{"compound": "a free-standing (-111) film of 6 cation layers cut from monoclinic (P21/c) HfO2", "system": "bare, doped with 1 Ta for Hf and 1 N for O per 44 Å² cell, dopants in the second cation layer", "method": "r2SCAN on r2SCAN+rVV10 geometries", "remark": "not checked against measurements", "solution energy (taking up monoclinic TaON and giving off monoclinic HfO2) [eV per Ta]": 0.278, "change in vacuum-level discontinuity on dopant incorporation (surface near the dopants minus remote surface) [eV]": 0.14}